Calculated properties

| compound | symmetry | system | theory | lowest Γ-point phonon frequency excluding acoustic modes (imaginary reported as negative) [cm^-1] |
|---|---|---|---|---|
| tetragonal CuPt$_{4}$ | I4/mmm | - | r2SCAN | 57.71 |
| orthorhombic BaMnOP$_{2}$Ti | Pmmm | in the BaTiMnAs$_{2}$O lattice | r2SCAN | 57.78 |